β-Si3N4(10-10) surface terminated with 4.5 NH2 and 4.5 NH per nm², band of the Si-N stretch of NH2 bonded to Si (mixed with the motion of the slab's own bonds; 3 modes per cell), in-plane cell area of 1.3 nm² / rev-vdW-DF2 (remark: not checked against measurements) / IR intensity per cell with the field normal to the surface: 190 km/mol
hydroxylated m-HfO2(-111) with 2.3 terminal and 2.3 bridging OH groups per nm², band of the skeletal bend at Hf bonded to seven O (mixed with the Hf-O stretch of O bonded to C and Hf; antisymmetric Hf-O stretch of O bonded to C and two Hf; one mode per cell) at the reacting site after the step O-H* + Hf(OMe)4 → O-Hf(OMe)3* + MeOH, in-plane cell area of 1.3 nm² / GGA-PBEsol (remark: not checked against measurements; the product may have lower forms; less sure, as it couples to atoms that were held) / IR intensity per cell with the field normal to the surface: 33 km/mol
OH-terminated amorphous SiO2 (4.1 OH nm⁻²), band of the twist of CH2 bonded to C and Si (mixed with the rock of CH3 bonded to C; the higher in wavenumber of 2 such; one mode per cell) at the reacting site after the step O-H* + Si(nPr)(OMe)3 → O-Si(nPr)(OMe)2* + MeOH, in-plane cell area of 1.5 nm² / r2SCAN+rVV10 (remark: not checked against measurements; one small patch, and a learned potential made the glass; the product may have lower forms) / IR intensity per cell with the field normal to the surface: 0.9 km/mol
Si(001)-2×1 with all other surface sites capped by H, band of the umbrella of SiH3 bonded to Si (one mode per cell) at the reacting site after the step Si2H6(g) → Si2H5* + H* (at the two atoms of one dimer (bare Si and bare Ge)), in-plane cell area of 2.4 nm² / GGA-PBEsol (remark: not checked against measurements; the product may have lower forms) / IR intensity per cell with the field normal to the surface: 3.4 km/mol
clean Si0.75Ge0.25(001)-2×1, band of the antisymmetric deformation of SiH3 bonded to Si (2 modes per cell) at the reacting site after the step SiH4(g) → SiH3* + H* (at the two atoms of one dimer (bare Si and bare Si)), in-plane cell area of 2.4 nm² / rev-vdW-DF2 (remark: not checked against measurements; the product may have lower forms) / IR intensity per cell with the field normal to the surface: 4.5 km/mol
surface-hydroxylated α-Al2O3(0001) with bridge-bonded OH at an areal density of 15.3 nm⁻², band of the bend of OH bonded to two Al (mixed with the bend of CH bonded to two C and Hf; the 2nd highest in wavenumber of 4 such; 2 modes per cell) at the reacting site after the step O-H* + Hf(MeCp)2Me(OMe) → O-Hf(MeCp)2(OMe)* + CH4, in-plane cell area of 1.4 nm² / r2SCAN+rVV10 (remark: not checked against measurements; the product may have lower forms) / IR intensity per cell with the field normal to the surface: 59 km/mol
Si0.5Ge0.5(100)-(2×1), with one H on each dimer atom, band of the symmetric Mo-O stretch of O bonded to Mo (one mode per cell) at the reacting site after the step Si-H* + MoO2Cl2 → Si-MoO2Cl* + HCl, 1.2 nm² cell / GGA-PBEsol (remark: not checked against measurements; one random arrangement of the alloy; the product may have lower forms) / IR intensity per cell with the field normal to the surface: 45 km/mol
Ge(001)-2×1 with all other surface sites capped by H, band of the bend of GeH bonded to two Ge (the higher in wavenumber of 2 such; one mode per cell) at the reacting site after the step GeH3* → GeH* + H2(g) (at the two atoms of one dimer (Ge-GeH3 and Ge-H)), in-plane cell area of 2.6 nm² / rev-vdW-DF2 (remark: not checked against measurements; the product may have lower forms) / IR intensity per cell with the field normal to the surface: 1.0 km/mol
AlN(10-10) with all Al on-top sites singly occupied by NH2 and all N on-top sites by H, band of the antisymmetric N-H stretch of weakly hydrogen-bonded NH2 bonded to Al (6 modes per cell), in-plane cell area of 0.9 nm² / GGA-PBEsol (remark: not checked against measurements; rough, from few k-points) / integrated IR absorption intensity per cell, summed over both in-plane polarisations: 140 km/mol
hydroxylated (10-10) face of wurtzite-phase ZnO with singly coordinated OH at 3.0 nm⁻², bridging OH at 3.0 nm⁻² and molecular H2O at 3.0 nm⁻², band of the O-H stretch of hydrogen-bonded OH bonded to three Zn (4 modes per cell), in-plane cell area of 1.3 nm² / rev-vdW-DF2 (remark: not checked against measurements) / IR intensity per cell with the field normal to the surface: 370 km/mol